Simulation summary

formula; symmetry; case; functional; remark; result
zircon-type HfSiO4; -; pair made of Si on the Hf site and the Hf vacancy (Si_Hf–V_Hf); HSE06 hybrid DFT; "the host may rearrange around Si_Hf–v_Hf(+3); the host may rearrange around Si_Hf–v_Hf(+2)"; "(3+/2+) defect level above the top of the valence band 0.42 eV; (3+/2+) defect level below the bottom of the conduction band 6.82 eV"
V1.5Al0.5O3; C2/c; random alloy; r2SCAN+U; -; ΔE_f -2.71 eV/atom
CrF2; P21/c, monoclinic; neutral Cr vacancy (V_Cr), Cr-rich; r2SCAN+U; -; change in total magnetic moment -6 Bohr magnetons
2H-MoTe2; P63/mmc; Nb on Mo's site, in the growth that favours it most; r2SCAN+rVV10 with HSE06 band edges; -; "defect formation energy of the 0 charge state for E_F at the valence band edge 0.37 eV; defect formation energy of the -1 charge state for E_F at the valence band edge 0.45 eV"
Cd2HgS3; Cmc21, orthorhombic; Cd self-interstitial (Cd_i); r2SCAN+rVV10 with HSE06 band edges; further charges may be stable; "(2+/0) defect level above the top of the valence band 1.30 eV; (2+/0) defect level below the bottom of the conduction band 0.31 eV"
CaIn2S4; Cccm; N on S's site, site 8l at 0.21 0.93 0, in the growth that favours it most; r2SCAN with HSE06 band edges; further charges may be stable; "defect formation energy of the +3 charge state for E_F at the valence band edge 1.49 eV; defect formation energy of the +2 charge state for E_F at the valence band edge 1.41 eV; defect formation energy of the +1 charge state for E_F at the valence band edge 2.11 eV; defect formation energy of the 0 charge state for E_F at the valence band edge 3.40 eV; defect formation energy of the -1 charge state for E_F at the valence band edge 4.63 eV"
Cu2ZrTe3; C2/m; (010) surface, ending in Cu2ZrTe3 over Cu2ZrTe3; r2SCAN+rVV10; -; E_surf 0.66 J/m²
wolframite-type TaScO4; -; Ta vacancy (V_Ta); r2SCAN with HSE06 band edges; further charges may be stable; "number of unpaired electrons in the 0 charge state 1; number of unpaired electrons in the -1 charge state 0.00; number of unpaired electrons in the -2 charge state 1; number of unpaired electrons in the -5 charge state 0.00"